Calculated properties

Ta2B in Cmcm, orthorhombic, (001) slab by DFT-r2SCAN => surface energy per unit area 3.2 J/m2